tetragonal CsGe8La3Ni8 (P4/mmm, #123) / r2SCAN / net magnetization 0.00 Bohr magnetons per atom
Sc2ZrWRu4 (R-3m) / r2SCAN / net magnetization 0.00 Bohr magnetons per atom